La5Ru3Ga2 (space group I2_13), substitutional germanium on the gallium site, substituted fraction x = 1/8; SevenNet-0 (machine-learned potential); substitution energy -0.27 eV
Rh3AuZn4 (space group Pmmm), substitutional aluminum on the zinc site (next to 4 Au and 4 Rh), substituted fraction x = 1/16; r2SCAN+rVV10; substitution energy -1.06 eV
CdHg2ZnS4 (space group P3m1), substitutional gallium on the cadmium site, substituted fraction x = 1/4; r²SCAN; substitution energy 0.64 eV
Mg7In (space group Fm-3m), Ga substituting for In, 1 in 8; r²SCAN; substitution energy 0.20 eV
CoPdGe2Si2 (space group R3m), In substituting for Si (4-fold site), 1 in 8; HSE; substitution energy 0.16 eV
Zr2RuZn (space group P4/mmm), Pt substituting for Ru, 1 in 8; r2SCAN+SOC (remark: doubtful: it includes the strain energy of another functional's geometry); substitution energy -0.34 eV
D019 trititanium aluminide, substitutional nickel on the titanium site, substituted fraction x = 1/18; r2SCAN+rVV10; substitution energy 0.54 eV
Sb6Se2Te7 (space group P1), substitutional bismuth on the antimony site (site 6 of 6), substituted fraction x = 1/12; rVV10; substitution energy -0.26 eV
AgInSn (space group F-43m), substitutional gallium on the indium site, substituted fraction x = 1/8; PET-OMAD-S (machine-learned potential); substitution energy 0.19 eV
HfTiInAl (space group P4mm), substitutional niobium on the hafnium site, substituted fraction x = 1/8; HSE; substitution energy -0.05 eV
M-type gadolinium tantalate, substitutional lanthanum on the tantalum site, substituted fraction x = 1/4; GGA-PBEsol (remark: doubtful); substitution energy 4.05 eV
WMo2Cr (space group P4/mmm), substitutional iron on the molybdenum site, substituted fraction x = 1/16; MACE-MPA-0 (machine-learned potential); substitution energy 0.64 eV
Sc8Se3S4 (space group C2/m), substitutional phosphorus on the sulfur site (site 3 of 3), substituted fraction x = 1/8; HSE; substitution energy 0.34 eV
MnFe2Al (space group Fm-3m), substitutional vanadium on the manganese site, substituted fraction x = 1/8; GGA-PBEsol (remark: not the ground state); substitution energy -1.13 eV
Ta2Nb3C2N3 (space group P3m1), substitutional selenium on the carbon site (next to 6 Ta), substituted fraction x = 1/8; rev-vdW-DF2 (remark: doubtful: it includes the strain energy of another functional's geometry); substitution energy 2.08 eV
La2AgZn4Ge3 (space group C222), substitutional tin on the germanium site (4-fold site), substituted fraction x = 1/9; TM (remark: doubtful: it includes the strain energy of another functional's geometry); substitution energy -0.16 eV
MnFeCo3Ni3 (space group Pmmm), substitutional lithium on the manganese site, substituted fraction x = 1/4; r²SCAN; substitution energy 1.09 eV
Nb4SiC2 (space group Cmcm), Sb substituting for Si, 1 in 6; GGA-PBEsol; substitution energy 2.08 eV
Ga6NP3As2 (space group Pm), substitutional zinc on the gallium site (site 5 of 6), substituted fraction x = 1/12; HSE (remark: doubtful: it includes the strain energy of another functional's geometry); substitution energy 0.55 eV
Ba2SiS4 (space group Ama2), Ge substituting for Si, 1 in 4; HSE (remark: doubtful: it includes the strain energy of another functional's geometry); substitution energy 1.09 eV
Hf2MnIr (space group P4/mmm), substitutional nickel on the iridium site, substituted fraction x = 1/8; MACE-MPA-0 (machine-learned potential); substitution energy 1.02 eV
TaW3S4Se4 (space group Cm), substitutional chlorine on the selenium site (site 4 of 4), substituted fraction x = 1/8; r2SCAN+D3(BJ)-ATM+SOC (remark: doubtful: it includes the strain energy of another functional's geometry); substitution energy -0.99 eV
Ba4O3 (space group P-43m), substitutional cesium on the barium site, substituted fraction x = 1/16; r²SCAN; substitution energy 1.22 eV
Mo3Te4 (space group R-3), Br substituting for Te (3-fold site), 1 in 16; LDA (remark: doubtful: it includes the strain energy of another functional's geometry); substitution energy -1.20 eV
NbVSb4 (space group Cm), substitutional hafnium on the niobium site, substituted fraction x = 1/6; r2SCAN+SOC (remark: doubtful: it includes the strain energy of another functional's geometry); substitution energy -0.27 eV
CdSnGePAs (space group P1), substitutional tellurium on the arsenic site, substituted fraction x = 1/7; GGA-PBEsol; substitution energy 0.15 eV
Ac2PH2Br (space group P-3m1), substitutional tellurium on the bromine site, substituted fraction x = 1/4; r²SCAN; substitution energy 2.10 eV
SrAg2Al2 (space group Cmme), substitutional germanium on the aluminum site (4-fold site), substituted fraction x = 1/12; optB88-vdW (remark: doubtful: it includes the strain energy of another functional's geometry); substitution energy 0.20 eV
La8Bi3Te4Se (space group R-3m), W substituting for Bi, 1 in 6; r²SCAN; substitution energy 4.94 eV
lithium niobite (LiNbO2) (space group P6_3/mmc), substitutional platinum on the lithium site, substituted fraction x = 1/8; HSE; substitution energy 5.89 eV
Ag5In3 (space group Cmmm), substitutional gold on the silver site (site 1 of 3), substituted fraction x = 1/20; HSE; substitution energy -0.20 eV
Pb4SnSe2Te3 (space group C2/m), substitutional bismuth on the tellurium site (site 2 of 2), substituted fraction x = 1/9; r²SCAN (remark: doubtful: the cells may differ in a second way, such as a distortion that only some of them made, so their differences needn't come from the stated change); substitution energy 1.62 eV